First-principles data

With r2SCAN on HSE06 geometries, we obtain for Ca on Al's site next to Zr on Al's site in α-Al2O3 [R-3c] (charge +2, spin 1, about C1 symmetry, nucleus: Ca with 6 O at 2.06 to 2.37 Å, part of the defect, 4.08 Å from the atom with the most spin) (remark: the isotropic part lacks core polarization) an A_iso(⁴³Ca) of -11.8 MHz and an anisotropic ⁴³Ca hyperfine constant b (A∥ = a + 2b) of -1.77 MHz.